DFT results

tetragonal La4AgAl in #123 / PBEsol / density of states within about 0.2 eV of the Fermi level: 1.050 states/eV per atom
Pd3Ag4 in Immm, (100) surface, 4.2 Å film / PBEsol (remark: doubtful) / density of states within about 0.2 eV of the Fermi level: 0.587 states/eV per atom
hexagonal VS (vanadium monosulfide) in #187, (11-20) surface plane, film thickness 7.8 Å / PBEsol / density of states within about 0.2 eV of the Fermi level: 0.669 states/eV per atom / spin polarisation near the Fermi level: 16.15 % / largest spin moment on one atom: 1.512 μB
(110)-oriented tetragonal MoMn2Al surface in #123, film thickness 4.2 Å / r²SCAN (remark: doubtful) / density of states within about 0.2 eV of the Fermi level: 0.638 states/eV per atom / spin polarisation near the Fermi level: -30.71 % / largest spin moment on one atom: 3.627 μB
Pd2CuAl in I4/mmm, (100) surface, 6.0 Å film / r²SCAN (remark: doubtful) / density of states within about 0.2 eV of the Fermi level: 0.260 states/eV per atom
(110)-oriented cubic LaYAgAl surface in #216, film thickness 10.4 Å / PBEsol / density of states within about 0.2 eV of the Fermi level: 1.007 states/eV per atom
Ba2Cu3Se2O2 in I4/mmm, (100) surface, 6.0 Å film / r²SCAN (remark: doubtful) / density of states within about 0.2 eV of the Fermi level: 0.233 states/eV per atom
monoclinic MoVS4 in #8, freestanding sheet, number of layers: 2 / HSE06+D3(BJ) / density of states within about 0.2 eV of the Fermi level: 0.300 states/eV per atom